Simulation summary

| Compound | Space group | Method | Lattice constant a [angstrom] | c-axis lattice parameter [angstrom] |
|---|---|---|---|---|
| ReSSe | I-4m2 | r²SCAN | 6.861 | 9.703 |
| TiWNiCu | #99 | r²SCAN | 2.671 | 7.554 |